Simulation summary

crystal	symmetry	case	method	remark	result	measured
Hf2MoRu	P4/mmm	-	HSE06	doubtful: it includes the strain energy of another functional's geometry	E$_{form}$ -0.45 eV/atom	-
MgCd$_{2}$Te$_{3}$	P3m1	-	r2SCAN	without LO-TO splitting	highest phonon wavenumber at q = 0 (without LO–TO splitting) 274 cm⁻¹	-
YPdAs	P$\bar{6}$m2	-	PET-OMat-S (machine-learned potential)	-	polycrystalline shear modulus in the Voigt-Reuss-Hill approximation 39.06 GPa; Hill Young's modulus E$_{H}$ 103.0 GPa; elastic tensor component C$_{11}$ 187.5 GPa; elastic tensor component C$_{12}$ 114.4 GPa; elastic tensor component C$_{13}$ 52.70 GPa; elastic tensor component C$_{33}$ 106.8 GPa	-
YPd$_{2}$Ga	P6$_{3}$/mmc	P = 9 GPa	r2SCAN	-	cell volume per atom 17.4 Å³/atom	-
LaSiAl	P6$_{3}$/mmc	-	HSE06	-	E$_{form}$ -0.76 eV/atom	-
Cd$_{2}$Y$_{6}$Ga$_{3}$Si	I4mm	-	HSE12+SOC	-	calculated energy band gap 0.00 eV	-
Na2InGaH4	Amm2	-	PET-OMat-S (machine-learned potential)	without LO-TO splitting	highest phonon wavenumber at q = 0 (without LO–TO splitting) 1593 cm⁻¹	-
Mg$_{3}$ZnHg$_{2}$O$_{6}$	Pm	-	HSE06	-	cell volume per atom 11.9 Å³/atom	-
CaAgAs	F$\bar{4}$3m	-	HSE06	-	calculated minimum direct band gap 0.290 eV	-
LaPdGeO	P4/nmm	-	rev-vdW-DF2	-	density of states within about 0.2 eV of the Fermi energy 0.314 states/eV per atom	-
Rb$_{2}$SrCd$_{2}$S$_{4}$	C2/m	-	r2SCAN	-	electron band mass 0.30 mₑ	-
NiPtAl2	Fm-3m	-	HSE06	-	cell volume per atom 13.2 Å³/atom	-
Ge3Si	P-4m2	at 2 GPa	LAK	-	hole eff. mass (directional harmonic avg.) 0.145 mₑ	-
BaCd$_{2}$C$_{3}$N$_{6}$	C2/m	-	PBEsol	-	theoretical density 4.500 g cm⁻³; mean nearest-neighbor separation 1.549 angstrom; length of lattice vector a 6.448 angstrom; lattice constant b 11.19 angstrom; lattice parameter c 5.413 angstrom; interaxial angle β in the conventional cell 114.3 degrees	-
CsRb3K2As2	P3m1	+1% uniaxial strain along [0001]	PBEsol	-	softest optical mode frequency at q = 0 (negative if unstable) 38.04 cm⁻¹	-
NaMg$_{2}$AlSe$_{4}$	I$\bar{4}$2m	-	HSE12s	-	calculated energy band gap 3.64 eV	-
Fe2CoGe	F-43m	-	RPA@PBEsol	doubtful: it includes the strain energy of another functional's geometry	E$_{form}$ -0.15 eV/atom	-
t-hafnium(IV) oxide	-	-	HSE06	-	calculated energy band gap 6.38 eV	HfO2 (monoclinic, P21/c): band gap 5.7 eV
YAu$_{2}$AgGa$_{2}$	P$\bar{3}$m1	-	PBEsol	-	softest optical mode frequency at q = 0 (negative if unstable) 57.73 cm⁻¹; e-ph resistivity at 300 K (I ∥ ab) 26.68 μΩ cm; ρ$_{ph}$(300 K) along c 40.60 μΩ cm; electron-phonon coupling constant λ 0.901; mean free path of electrons at 300 K 4.263 nm	-
Sr2Pd3Ge	R-3m	-	vdW-DF-cx	-	softest optical mode frequency at q = 0 (negative if unstable) 85.13 cm⁻¹	-
BeZn3S4	P-4m2	-	HSE06	-	calculated energy band gap 3.90 eV	-
BiSeCl	Cmc21	-	DD-r2SCANH	-	calculated energy band gap 2.23 eV	-
Ru$_{2}$Si	Fm$\bar{3}$m	-	r2SCAN	-	density of states within about 0.2 eV of the Fermi energy 1.043 states/eV per atom; average band velocity magnitude at E$_{F}$ 5.129 10⁵ m/s	-
Ca2AuP	Fm-3m	-	PBEsol	without LO-TO splitting	highest phonon wavenumber at q = 0 (without LO–TO splitting) 201 cm⁻¹	-
Ag2HgGeTe4	I-42m	-	r2SCAN	-	length of lattice vector a 6.376 angstrom; lattice parameter c 12.71 angstrom; theoretical density 6.424 g cm⁻³; mean nearest-neighbor separation 2.695 angstrom; shortest Ag–X distance (X in the first shell) 2.765 angstrom; maximum first-shell bond length around silver 2.765 angstrom	-
LaSb$_{2}$O$_{4}$I	P4/mmm	-	PBEsol	-	calculated energy band gap 0.58 eV	-
Cu3S2	R32	-	MACE-MPA-0 (machine-learned potential)	-	E$_{form}$ -0.15 eV/atom	-
PdNiSi$_{4}$	R$\bar{3}$m	-	PBEsol	-	cell volume per atom 14.5 Å³/atom	-
NaCa2AlS4	I-42m	-	HSE06	doubtful: it relaxed to a cell whose proportions differ from the given one's by over 8%	calculated energy band gap 4.27 eV	-
Co$_{2}$RuAl$_{2}$	C2/m	-	LDA	-	calculated energy band gap 0.00 eV	-
ordered RuAl$_{0.25}$Ga$_{0.75}$	Im$\bar{3}$m	-	r2SCAN	-	cell volume per atom 13.4 Å³/atom	-
In$_{3}$PAs$_{2}$	P6$_{3}$mc	-	PBEsol	-	E$_{form}$ -0.18 eV/atom	-